Formula & Case & Functional & Remark & Result \\
\hline
amorphous SiO2 with 4.1 Si-CH3 groups/nm² & C atom (in C4H8O; bonded to 3 H and C) of reacted butanal (turned into C5H11O (with CH3 from the slab, on Si)), surface concentration Γ = 0.69 nm⁻² & r2SCAN+rVV10 & one small patch, and a learned potential made the glass; other products may be lower & bond length C-H 1.09 Å; bond length C-C 1.52 Å; height above the adsorbate-free surface's top heavy atom 2.6 Å \\
Ru(0001) with 8.9 F per nm² on its terrace & etch step *RuF4 + *F → RuF5(g) (the Ru is an adatom, and takes F from the terrace), 1.01 nm² cell & r2SCAN+rVV10 & not checked against measurements & reaction energy (to the adsorbed products, before desorption) -0.07 eV \\